First-principles data

According to DFT (r2SCAN), AgCu4Pd5 (P4/mmm, No. 123) has a cell volume per atom of 14 A^3/atom. At the DFT (r2SCAN) level, the 99Ru Mössbauer effect in C3La3Ru (Cmcm, No. 63) shows a Ru Mössbauer shift δ (w.r.t. Ru metal) of 0.32 mm/s, a Ru quadrupole interaction eQV_zz of 0.69 mm/s, an EFG tensor eigenvalue Vzz for Ru of 8.93 ×10²¹ V/m² and an EFG asymmetry (Ru) of 0.78. According to DFT (r2SCAN), Bi2Pd7Te2 (C2/m, No. 12) has an absorptive part of the interband relative permittivity at 0.5 eV of 65, an absorptive part of the interband relative permittivity at 0.75 eV of 51, an absorptive part of the interband relative permittivity at 1 eV of 36, an absorptive part of the interband relative permittivity at 1.25 eV of 28, an absorptive part of the interband relative permittivity at 1.5 eV of 23 and an absorptive part of the interband relative permittivity at 2 eV of 18. At the DFT (r2SCAN) level, Ge2Ir2La4Sn3 (C2/m, No. 12) shows a real part of the dielectric constant at a wavelength of 633 nm of 4.0 and an absorptive part ε2 of the complex permittivity for 633 nm light of 19. According to DFT (r2SCAN), AsCSb2Zr4 (P-3m1, No. 164) has an absorptive part of the interband relative permittivity at 0.5 eV of 38, an absorptive part of the interband relative permittivity at 0.75 eV of 29, an absorptive part of the interband relative permittivity at 1 eV of 29, an absorptive part of the interband relative permittivity at 1.25 eV of 27, an absorptive part of the interband relative permittivity at 1.5 eV of 22 and an absorptive part of the interband relative permittivity at 2 eV of 24. At the r2SCAN+U level, CoNpO5Sr (C2/c, No. 15) shows an effective density of states in the valence band at 300 K of 6e+19 per cm³, a separation of the two highest valence bands in the VBM spin channel of 0.19 eV and an absolute energy difference between the majority- and minority-spin VBMs of 0.19 eV. At the hybrid DFT (HSE06) level, CrSe4Tl5 (C2/m, No. 12) shows a theoretical band gap Eg of 0.1 eV. According to DFT (r2SCAN), CrGaMn2 (P4/mmm, No. 123) has a theoretical band gap Eg of 0.0 eV. At the DFT (r2SCAN) level, BiHf8 (I4/mmm, No. 139) shows a cell volume per atom of 23 A^3/atom. At the DFT (r2SCAN) level, IrSn4Y2 (Amm2, No. 38) shows an occupation n_4d per Y atom of 2.1, an occupied Y 4d band centre relative to EF of -2.32 eV, an occupation n_5d per Ir atom of 8.2, an occupied Ir 5d band centre relative to EF of -2.98 eV, an occupation n_5s per Sn atom of 1.4 and an occupied Sn 5s band centre relative to EF of -7.79 eV. According to DFT (r2SCAN), SrCa2Pd3Pt6 (R-3m) has an EFG tensor eigenvalue Vzz for Sr of 5.44 ×10²¹ V/m², an EFG asymmetry (Sr) of 0.00, a magnitude of the Sr quadrupole coupling constant of 40.1 MHz, a highest-frequency Sr NQR line of 6.69 MHz, an EFG tensor eigenvalue Vzz for Ca of 0.28 ×10²¹ V/m² and an EFG asymmetry (Ca) of 0.00. At the DFT (r2SCAN) level, Ag3Ba2In5 (P-4m2, No. 115) shows an occupation n_5p per Ba atom of 6.0, an occupied Ba 5p band centre relative to EF of -13.98 eV, an occupation n_4d per Ag atom of 9.8, an occupied Ag 4d band centre relative to EF of -4.88 eV, an occupation n_5s per In atom of 1.3 and an occupied In 5s band centre relative to EF of -5.37 eV. At the DFT (r2SCAN) level, AgF6InRb (C2, No. 5) shows a distance to the convex hull of 61 meV/atom, an E_coh per atom of 3.60 eV per atom and a calculated density of 4.06 g cm⁻³. At the DFT (r2SCAN) level, Al3Pt4Ti (Pmma, No. 51) shows an ωp of 3.09 eV, an rms band velocity at the Fermi level of 3.57 ×10⁵ m/s, a figure of merit ρ0λ of 20.6 ×10⁻¹⁶ Ω m², a minimum plasma energy ħω_p of 2.17 eV, a maximum Drude plasma frequency of 3.54 eV and a ρ0λ along the best axis of 16.1 ×10⁻¹⁶ Ω m². According to r2SCAN+U, Co2O6PdRh (R3, No. 146) has a net magnetic moment μ of 0.3 Bohr magnetons per atom. At the hybrid DFT (HSE06) level, Li3Ce2ScSe6 (C2/m) shows a theoretical minimum direct band gap of 2.88 eV. According to r2SCAN+rVV10, LiNa3Se6Th2 (C2/m, No. 12) has a conduction-band density-of-states effective mass of 1.3 m₀, a NC (300 K) of 3.7e+19 per cm³, an energy offset of the second conduction band from the first of 0.21 eV, a hole effective mass of 2.4 m₀, a density-of-states mass md* for holes of 4.7 m₀ and an effective density of states in the valence band at 300 K of 2.6e+20 per cm³. According to r2SCAN+U, H2LiMn3O12P3 (C2/c, No. 15) has an average Bader charge of Li of 0.93 e, an average Bader charge of Mn of 1.61 e, an average Bader charge of H of 0.68 e, an average Bader charge of P of 3.88 e and an average Bader charge of O of -1.56 e. At the r2SCAN+rVV10 level, EuMg2Sb2 (P-3m1, No. 164) shows an EFG tensor eigenvalue Vzz for Eu of -0.21 ×10²¹ V/m², an EFG asymmetry (Eu) of 0.00, a magnitude of the Eu quadrupole coupling constant of 4.54 MHz, a highest-frequency Eu NQR line of 1.36 MHz, an EFG tensor eigenvalue Vzz for Mg of 0.042 ×10²¹ V/m² and an EFG asymmetry (Mg) of 0.00. According to r2SCAN+U, MgTiO(BO3) (P21/c) has a B–O nearest-neighbor distance of 1.34 angstrom, a Ti–O nearest-neighbor distance of 1.96 angstrom and a Mg–O nearest-neighbor distance of 2.01 angstrom. According to DFT (r2SCAN), CaSn6Y (P4/mmm, No. 123) has a Ca–Sn nearest-neighbor distance of 3.32 angstrom, a shortest Sn–Sn bond length of 3.32 angstrom and an Y–Sn nearest-neighbor distance of 3.32 angstrom. According to DFT (r2SCAN), Ag5Pd6Sb (Immm, No. 71) has an ωp of 4.95 eV, an rms band velocity at the Fermi level of 7.68 ×10⁵ m/s, a figure of merit ρ0λ of 16.1 ×10⁻¹⁶ Ω m², a minimum plasma energy ħω_p of 4.55 eV, a maximum Drude plasma frequency of 5.64 eV and a ρ0λ along the best axis of 12.8 ×10⁻¹⁶ Ω m². According to DFT (r2SCAN), Mn6AlSi (P4/mmm) has an abs. cross section per particle volume (small sphere in water, 400–700 nm) of 14 μm²/μm³ and an abs. cross section per particle volume (small sphere in water, 700–1350 nm) of 5.0 μm²/μm³. According to DFT (r2SCAN), Al3BaSi (I4mm, No. 107) has an Al–Si nearest-neighbor distance of 2.63 angstrom and a Ba–Al nearest-neighbor distance of 3.49 angstrom.